DFT results

Compound	Symmetry	Method	Heat of formation [eV per atom]
Mg2Pt3Ge2	R3m	r²SCAN	-0.60
Tl₂Ac₂NpS₆	C2/m, #12	r2SCAN+rVV10	-1.72
Mg₃Pt₃Zn₂	Immm, #71	r²SCAN	-0.72
Nb₃Ni₄As₄	Pm, #6	r²SCAN	-0.55
Li	Fm3̄m, #225	r²SCAN	0.00
Ca₅Sn₃F	I4/mcm, #140	r²SCAN	-1.36
CaAuGa₂Al	Imm2, #44	r²SCAN	-0.59
Mg₆NiFeO₈	Pmmm, #47	r2SCAN+U	-2.62